First-principles data

At the PBEsol level, an isolated sheet of MnPTe3 (in-plane εxx = εyy = +3%) shows a vacuum work function of 4.51 eV.
According to PBEsol+SOC, an isolated sheet of HgSiCSe (in-plane εxx = εyy = +6%) (remark: doubtful) has a vacuum work function of 4.64 eV.
At the BLYP level, a sheet of WNbTe4 shows a vacuum work function of 4.67 eV.
According to r²SCAN, an isolated sheet of VSe2 (remark: doubtful) has a vacuum work function of 4.93 eV.
At the HSEsol level, an isolated sheet of HfSnSe4 (in-plane εxx = εyy = -1%) shows a vacuum work function of 6.16 eV.
At the LDA level, an isolated sheet of ZrSnSe4 shows a vacuum work function of 5.97 eV.
At the PBEsol level, a sheet of TaSe2 shows a vacuum work function of 4.67 eV.
According to PBE, an isolated sheet of TiZrSe2Te2 (in the HfZrSe2Te2 lattice) has a vacuum work function of 5.10 eV.
At the WC level, an isolated sheet of Nb3WS4Se4 (uniaxial strain of +2% in the sheet plane, transverse to the shortest primitive vector) (remark: doubtful) shows a vacuum work function of 5.61 eV.
At the PBEsol level, an isolated sheet of TiF3 shows a vacuum work function of 4.65 eV.
According to PBEsol, an isolated sheet of VS2 (uniaxial strain of +3% in the sheet plane, transverse to the shortest primitive vector) has a vacuum work function of 5.50 eV.
At the r2SCAN+rVV10 level, an isolated sheet of TiMoTe4 (remark: doubtful) shows a vacuum work function of 5.17 eV.